- clean tungsten (110) surface, reaction [C4H3N]H* + Hf(NMe2)4 → [C4H3N]Hf(NMe2)3* + HNMe2 (Hf(NMe2)4 = tetrakis(dimethylamido)hafnium) at a full inhibitor layer of pyrrole (bound by pyrrole → C4H4N* + ½ H2; 4.7 per nm²), cell footprint 1.48 nm², gas pressure set to 10 Pa: transition-state theory on rev-vdW-DF2//r2SCAN+rVV10 (remark: not checked against measurements; an unconfirmed saddle; with estimated vibrations) Arrhenius activation energy of the surface reaction starting from the adsorbed state at 250 °C 1.09 eV, base-10 logarithm of the unimolecular rate constant from the adsorbed state in s⁻¹ at 250 °C -2.0, log10 of the back-reaction rate constant in s⁻¹ at 250 °C 7.5, lg of the reactive collision probability at the surface at 250 °C -13.4
- SiOCH, modeled as methylated amorphous SiO<sub>2</sub> with 2.8 Si-CH<sub>3</sub> and 1.4 OH per nm², reaction O-H* + SiH2(NEt2)2 → O-SiH2(NEt2)* + HNEt2 (SiH2(NEt2)2 = bis(diethylamino)silane), cell footprint 1.45 nm², gas pressure set to 10 Pa: transition-state theory on HSE06-D3(BJ)//r2SCAN+rVV10 (remark: r2SCAN+rVV10 missed its lab check on sticking probabilities; a higher saddle may lie on the way; one patch of a glass that a learned potential made; the slab may have a lower form) Arrhenius activation energy of the surface reaction starting from the adsorbed state at 250 °C 0.51 eV, base-10 logarithm of the unimolecular rate constant from the adsorbed state in s⁻¹ at 250 °C 7.2, log10 of the back-reaction rate constant in s⁻¹ at 250 °C 6.9, lg of the reactive collision probability at the surface at 250 °C -2.8
- amorphous HfO2 with 6.7 OH per nm², reaction C4H9S* + H2 → BuSH + H* at a full inhibitor layer of butanethiol (bound by BuSH + OH* → C4H9S* + H2O; 3.3 per nm²), 1.19 nm² cell, gas at 10 Pa: transition-state theory on rev-vdW-DF2//r2SCAN+rVV10 (remark: r2SCAN+rVV10 missed its lab check on layers' densities and losses; one patch of a glass that a learned potential made) Arrhenius activation energy of the surface reaction starting from the adsorbed state at 250 °C 1.81 eV, base-10 logarithm of the unimolecular rate constant from the adsorbed state in s⁻¹ at 250 °C -6.9, log10 of the back-reaction rate constant in s⁻¹ at 250 °C 11.9, lg of the reactive collision probability at the surface at 250 °C -20.2
- clean copper (111) surface, reaction HfCp(OMe)3 → C8H13HfO3* + H* (by C-H scission; HfCp(OMe)3 = (cyclopentadienyl)trimethoxohafnium), cell footprint 0.88 nm², gas pressure set to 10 Pa: transition-state theory on rev-vdW-DF2//r2SCAN+rVV10 (remark: this method missed its lab check on sticking probabilities; crowded by its periodic images; with estimated vibrations) Arrhenius activation energy of the surface reaction starting from the adsorbed state at 250 °C 1.17 eV, base-10 logarithm of the unimolecular rate constant from the adsorbed state in s⁻¹ at 250 °C 1.0, log10 of the back-reaction rate constant in s⁻¹ at 250 °C 3.8, lg of the reactive collision probability at the surface at 250 °C -12.0
- Si(110), with one H on each top Si atom, reaction Si-H* + PH2(tBu) → Si-PH(tBu)* + H2 (PH2(tBu) = (tert-butyl)phosphine), 1.25 nm² cell, gas at 10 Pa: transition-state theory on ωB97M-V//r2SCAN+rVV10 (remark: r2SCAN+rVV10 missed its lab check on sticking probabilities; with estimated vibrations) Arrhenius activation energy of the surface reaction starting from the adsorbed state at 250 °C 2.27 eV, base-10 logarithm of the unimolecular rate constant from the adsorbed state in s⁻¹ at 250 °C -9.9, log10 of the back-reaction rate constant in s⁻¹ at 250 °C -8.0, lg of the reactive collision probability at the surface at 250 °C -23.2
- clean ruthenium (0001) surface, reaction HfCl4 → HfCl3* + Cl* at a full inhibitor layer of aniline (bound by aniline → C6H6N* + ½ H2; 1.9 per nm²), cell footprint 1.57 nm², gas pressure set to 10 Pa: transition-state theory on rev-vdW-DF2//r2SCAN+rVV10 (remark: not checked against measurements; with estimated vibrations) Arrhenius activation energy of the surface reaction starting from the adsorbed state at 250 °C 0.05 eV, base-10 logarithm of the unimolecular rate constant from the adsorbed state in s⁻¹ at 250 °C 12.6, log10 of the back-reaction rate constant in s⁻¹ at 250 °C 10.3, log10 of the forward turnover frequency in s⁻¹ at 250 °C, neglecting the reverse reaction 4.1
- amorphous Al<sub>2</sub>O<sub>3</sub> with 7.2 OH/nm², reaction O-H* + MoO2Cl2 → O-MoO2Cl* + HCl at a full inhibitor layer of benzotriazole (bound by benzotriazole + OH* → C6H4N3* + H2O; 3.6 per nm²), cell footprint 1.11 nm², gas pressure set to 10 Pa: transition-state theory on rev-vdW-DF2//r2SCAN+rVV10 (remark: not checked against measurements; one patch of a glass that a learned potential made; the slab has a lower form; with estimated vibrations) Arrhenius activation energy of the surface reaction starting from the adsorbed state at 400 °C 1.43 eV, base-10 logarithm of the unimolecular rate constant from the adsorbed state in s⁻¹ at 400 °C 0.6, log10 of the back-reaction rate constant in s⁻¹ at 400 °C 9.2, E<sub>a</sub>,des of the gaseous product at 400 °C (Arrhenius) 0.44 eV, log10 k<sub>des</sub> (k<sub>des</sub> in s⁻¹) for the gaseous product at 400 °C 12.8, lg of the reactive collision probability at the surface at 400 °C -13.8
- amorphous Si<sub>3</sub>N<sub>4</sub> with 4.3 NH<sub>2</sub> and 4.3 NH per 100 Å² of surface, reaction N-H* + MoCl5 → N-MoCl4* + HCl at a full inhibitor layer of 1,2,4-triazole (bound by triazole + NH2* → C2H2N3* + NH3; 3.4 per nm²), less one molecule per cell,, cell footprint 1.16 nm², gas pressure set to 10 Pa: transition-state theory on r2SCAN+rVV10 (remark: not checked against measurements; an unconfirmed saddle; its edge-sharing tetrahedra may be unusually reactive; one patch of a glass that a learned potential made; the slab has a lower form; with estimated vibrations) Arrhenius activation energy of the surface reaction starting from the adsorbed state at 400 °C 1.54 eV, log10(A / s⁻¹) for the reaction from the adsorbed state at 400 °C 13.2, base-10 logarithm of the unimolecular rate constant from the adsorbed state in s⁻¹ at 400 °C 1.7, log10 of the back-reaction rate constant in s⁻¹ at 400 °C 11.0, lg of the reactive collision probability at the surface at 400 °C -4.5
- TiN(100) (clean surface), reaction SiH2I2 → SiH2I* + I* at a full inhibitor layer of butanethiol (bound by BuSH → C4H9S* + ½ H2; 5.6 per nm²), less one molecule per cell,, cell footprint 1.78 nm², gas pressure set to 10 Pa: transition-state theory on optB88-vdW//r2SCAN+rVV10 (remark: not checked against measurements; from a constrained structure, not a true saddle; the reference layer relaxed to a lower form; the top may be a constrained point on the way into the layer; with estimated vibrations) Arrhenius activation energy of the surface reaction starting from the adsorbed state at 400 °C 0.50 eV, base-10 logarithm of the unimolecular rate constant from the adsorbed state in s⁻¹ at 400 °C 8.5, log10 of the back-reaction rate constant in s⁻¹ at 400 °C 7.8, log10 of the forward turnover frequency in s⁻¹ at 400 °C, neglecting the reverse reaction -1.3
- amorphous MoO<sub>3</sub> with 4.1 × 10¹⁴ OH/cm² (model of Mo native oxide), reaction C3H9OSi* + H2O → C3H10OSi + OH* at a full inhibitor layer of (dimethylamino)trimethylsilane (bound by SiMe3(NMe2) + H* → SiC3H9* + C2H7N; 2.7 per nm²), cell footprint 1.46 nm², gas pressure set to 10 Pa: transition-state theory on optB88-vdW//r2SCAN+rVV10 (remark: r2SCAN+rVV10 missed its lab check on layers' densities and losses; a higher saddle may lie on the way; one patch of a glass that a learned potential made) Arrhenius activation energy of the surface reaction starting from the adsorbed state at 250 °C 0.45 eV, base-10 logarithm of the unimolecular rate constant from the adsorbed state in s⁻¹ at 250 °C 7.6, log10 of the back-reaction rate constant in s⁻¹ at 250 °C 10.7, lg of the reactive collision probability at the surface at 250 °C -5.5
- clean molybdenum (110) surface, reaction Mo(PhEt)2 → C16H19Mo* + H* (by C-H scission; Mo(PhEt)2 = bis(ethylbenzene)molybdenum) at a full inhibitor layer of butanal (bound by butanal → C4H7O* + ½ H2; 5.9 per nm²), less one molecule per cell,, cell footprint 1.54 nm², gas pressure set to 10 Pa: transition-state theory on r2SCAN+rVV10 (remark: not checked against measurements; with estimated vibrations) Arrhenius activation energy of the surface reaction starting from the adsorbed state at 250 °C 1.59 eV, log10(A / s⁻¹) for the reaction from the adsorbed state at 250 °C 12.5, base-10 logarithm of the unimolecular rate constant from the adsorbed state in s⁻¹ at 250 °C -2.8, log10 of the back-reaction rate constant in s⁻¹ at 250 °C 3.7, lg of the reactive collision probability at the surface at 250 °C -15.8